First-principles data

The (110) surface of AgAlO2 (I-42d) (5.2 Å film) was studied in HSE06, where its calculated E_gap equals 2.87 eV. As measured, bulk AgAlO2 (orthorhombic β, Pna21) has a band gap of 2.95 eV.
Within r²SCAN+SOC, MgZr₃Pt₂PdAl₂ (Amm2) is found to have a calculated E_gap of 0.00 eV.
Li2Ga2Se3S (C2) was studied in HSE06, where its calculated E_gap equals 3.42 eV.
Pt₂Sn₂MoWS₁₂ (C2) was studied in r²SCAN+rVV10, where its calculated E_gap equals 0.32 eV.
a (101)-oriented Ti₄MoIr₅ surface (P4/mmm) (8.5 Å film) was studied in HISS, where its calculated E_gap equals 0.00 eV.
Within HISS, iron monoboride (Cmcm) is found to have a calculated E_gap of 0.00 eV. Experimentally, FeB (Pnma) has a band gap of 0 eV (a metal, no gap).
a (11-20)-oriented Mn₄AlC₂As surface (P-6m2) (5.8 Å film) was studied in PBEsol, where its calculated E_gap equals 0.00 eV.
Within HSE06, TaPd₂Cu (I4/mmm) is found to have a calculated E_gap of 0.00 eV.